DFT results

We ran PET-OMat-S (machine-learned potential) on HfPdNiAl in P-6m2 and found that its bulk modulus K is 151 GPa.
When In2GaAl2As5 in I-4m2 is calculated with PBEsol, the bulk modulus K is 64 GPa.
We ran PET-OMat-S (machine-learned potential) on CaCo7O12 in Im-3 (remark: not the ground state) and found that its bulk modulus K is 182 GPa.
When Ta2Ru7Co in P3m1 is calculated with PET-OMat-S (machine-learned potential), the bulk modulus K is 246 GPa.
We ran PET-OMat-S (machine-learned potential) on Co6CdHg2Si3 in Cmmm and found that its bulk modulus K is 154 GPa.
We ran PBEsol on RhPd3 in Pmmn and found that its bulk modulus K is 209 GPa.
When Sr4AgAu2Bi in R-3m is calculated with PET-OMat-S (machine-learned potential), the bulk modulus K is 25 GPa.
We ran MACE-MPA-0+D3(BJ) (machine-learned potential) on C21H12OSe2 in P2/c (remark: doubtful: it relaxed to a cell whose proportions differ from the given one's by over 8%) and found that its bulk modulus K is 19 GPa.
When PdPt2PTe in P21/m is calculated with PET-OMat-S (machine-learned potential), the bulk modulus K is 107 GPa.
When Ni2AgPb in Fm-3m is calculated with r2SCAN, the bulk modulus K is 134 GPa.
When Au5GaP in P4/mmm is calculated with r2SCAN, the bulk modulus K is 120 GPa.
When Ti5Al2CN2 in R-3m is calculated with MACE-MPA-0 (machine-learned potential), the bulk modulus K is 163 GPa.